At the DFT (PBEsol) level, NiO₄Y₂ (I4/mmm) (fixed La₂NiO₄ cell) shows a total magnetic moment per atom of 0.00 Bohr magnetons per atom.